MACE-MPA-0 (machine-learned potential) run on ζ′-Au₅Sn finished: formation energy per atom = -0.03 eV atom⁻¹; vs expt.: formation enthalpy = -34.8 kJ/mol, or -0.0601 eV/atom (ζ′, hcp)
PET-MAD-S 1.6 (machine-learned potential) run on hexagonal TaWInC (P6̄m2) finished: formation energy per atom = -0.15 eV atom⁻¹
DFT (r2SCAN) run on AgGa3As2Se2 (P-4m2) finished: formation energy per atom = -0.48 eV atom⁻¹
OFR2 run on CdTlGaSe2Te2 (C2) finished: formation energy per atom = -0.40 eV atom⁻¹
DFT (PBEsol) run on orthorhombic TiCuAl (Imma) finished: formation energy per atom = -0.33 eV atom⁻¹
MACE-MPA-0 (machine-learned potential) run on Sc2MgSi2 (P4/mbm) finished: formation energy per atom = -0.67 eV atom⁻¹
hybrid DFT (HSE06) run on ZrV3Ru4 (P4/mmm) (remark: doubtful) finished: formation energy per atom = -0.52 eV atom⁻¹
DFT (PBEsol) run on orthorhombic Al₂Ga₂AsSb₃ (Pmm2) finished: formation energy per atom = -0.16 eV atom⁻¹
vdW-DF3-opt1 run on triclinic Mg₃Hf₂Zr₄In₃ (P1̄) (remark: doubtful: it includes the strain energy of another functional's geometry) finished: formation energy per atom = -0.17 eV atom⁻¹
DFT (PBEsol) run on Na2Li2ZrO4 (C2/m) finished: formation energy per atom = -2.37 eV atom⁻¹
DFT (r2SCAN) run on orthorhombic AuCu₂Sn (Amm2) finished: formation energy per atom = 0.04 eV atom⁻¹
PET-MAD-S 1.6+D3(BJ) (machine-learned potential) run on monoclinic Ga₄N₃P (Pm) finished: formation energy per atom = -0.47 eV atom⁻¹